Computed values

Sr2MgWS6 (#87) by r²SCAN (remark: doubtful: it includes the strain energy of another functional's geometry) => energy of formation -1.40 eV/atom
Ru2CoNi (P4/mmm) by DFT-LDA (remark: doubtful) => energy of formation 0.31 eV/atom
Zr2Si3C5 (P3m1) by SCAN => energy of formation -0.15 eV/atom
Nb2MoVO8 (#6) by GGA-PBE (remark: doubtful: it includes the strain energy of another functional's geometry) => energy of formation -2.32 eV/atom
AgNO3 (R3m) by MACE-MPA-0 (machine-learned potential) (remark: doubtful: it relaxed to a cell whose proportions differ from the given one's by over 8%) => energy of formation -0.42 eV/atom; vs lab value: AgNO3 (Pbca): formation enthalpy = -124.4 kJ/mol, or -0.2579 eV/atom (298 K)
SnGeO4 (#31) by GGA-PBEsol (remark: doubtful: it includes the strain energy of another functional's geometry) => energy of formation -1.71 eV/atom
t-ZrO2 by GGA-PBEsol => energy of formation -3.53 eV/atom; vs lab value: ZrO2 (monoclinic, P21/c): formation enthalpy = -258.5 kcal/mol (298 K)
RuRh3Co2 (C2/m) by GGA-PBEsol => energy of formation 0.10 eV/atom